DFT results

Task: estimate the RPBE on r²SCAN geometries result for Pd at an Zr site in a-Ru50Zr50 (average over sites) (remark: not checked against measurements; a learned potential made the glass; some hops end in hardly any well; only 1 site gave a value; sites were chosen for an easy hop of the host's atom).
Answer: hopping barrier to a neighbouring vacant Zr site 0.38 eV